First-principles data

GaBAl10N12 (P1) by PBEsol+D3 (remark: doubtful: it includes the strain energy of another functional's geometry) -> mixing energy relative to GaAl₅N₆ and BAl₅N₆ in the Cm structure -1.426 meV atom⁻¹